{"formula": "AlMe2Cl adsorbed on Mo(110), with half a layer of O in threefold hollows (2×1)", "case": "coverage 0.89 per nm², intact", "xc": "r2SCAN+rVV10", "remark": "at best metastable, as a reacted form is lower in r2SCAN+rVV10", "shortest adsorbate–surface Cl–Mo distance [Å]": 2.61, "shortest adsorbate–surface Al–O distance [Å]": 1.83, "largest-magnitude change in Al-Cl bond length on adsorption (signed) [Å]": 0.321}